First-principles data

formation of the TiH2F⁺/F⁻ ion pair (cation rearranged) in electron collisions with free TiH2F2 molecules by CCSD(T)//ωB97X-D3(BJ) (remark: not checked against measurements) => thermochemical threshold energy at 0 K 10.54 eV
amorphous SiO2 with 4.1 OH per nm², reaction O-H* + SiHCl3 → O-SiHCl2* + HCl, 1.45 nm² cell, gas at 10 Pa by transition-state theory on optB88-vdW//r2SCAN+rVV10 (remark: not checked against measurements; one patch of a glass that a learned potential made; the reference surface relaxed to a lower form; the slab has a lower form) => Arrhenius activation energy of desorption of the gaseous product (250 °C) 0.34 eV, log10 of the rate constant of desorption of the gaseous product in s⁻¹ (250 °C) 12.1
a shorted capacitor of tetragonal (P4mm) PbZr0.5Ti0.5O3 (001) between O-ended RuO2(101) electrodes, 11 cation planes thick, ending in PbO, ordered alloy, rutile RuO2 strained to fit the film, single domain by r2SCAN+rVV10 (remark: not checked against measurements) => mean out-of-plane polar cation-anion offset in the bulk 0.42 Å
a Ga dangling bond (backed by two As and one O) near the interface of Al2O3 on cation-terminated In0.5Ga0.5As(001), 0.3 Å into the In0.5Ga0.5As from interface 2, the lower cation-terminated (001) face of In0.5Ga0.5As against Al2O3 by hybrid DFT (HSE06) (remark: one site in one model; one charge is only metastable; its depth differs with its charge; this method failed its lab check on Si and SiC) => transition level above valence band of amorphous Al2O3 (0/-1) 2.84 eV, transition level below conduction band of amorphous Al2O3 (0/-1) 2.60 eV
transition state in the aqueous oxidation of the Ge-H bond of GeH(GeH3)2-H (a cluster model of germanium) by HOCl, 3 further explicit waters, etchant at 1 mol/L, one-step oxidation; at this point: Ge-O forms, H-O forms, Ge-H breaks and O-Cl breaks by ωB97M-V/SMD//B3LYP-D4 => Ge-H Wiberg bond order (bond to the leaving group) 0.67, intrinsic atomic orbital charge on the central Ge 0.17 e, intrinsic atomic orbital charge on the leaving H 0.03 e, Ge-O Wiberg bond order (forming bond) 0.10
CoPtO2 delafossite, r2SCAN structure by LAK => ballistic conductance per area (across the (0001) plane) 0.0102 ×10¹⁵ S/m², ballistic conductance per area (across the (10-10) plane) 0.405 ×10¹⁵ S/m², ballistic conductance per area (across the (11-20) plane) 0.442 ×10¹⁵ S/m², ballistic conductance per area (across the (10-11) plane) 0.402 ×10¹⁵ S/m²
gaseous Si(CH3)3(OC(CH3)(CHC(CH3)(O))) by PBE0-D3(BJ) => shortest C-H distance 1.080 Å, longest C-H distance 1.09 Å, shortest C-C distance 1.350 Å, longest C-C distance 1.51 Å, shortest C-O distance 1.220 Å, longest C-O distance 1.34 Å
hydroxylated α-Al2O3(0001), with 15.3 bridging OH per nm², ordered monolayer of the silanetriol C18H40O3Si (O-H* + R-Si(OH)3 → O-Si(OH)2R* + H2O, R = octadecyl), 5.11 molecules per nm², 1 per cell by optB88-vdW on rev-vdW-DF2 geometries (remark: not checked against measurements; the silanes aren't cross-linked) => reaction energy per molecule (from the uncoated surface and the gas, negative if favourable) -2.02 eV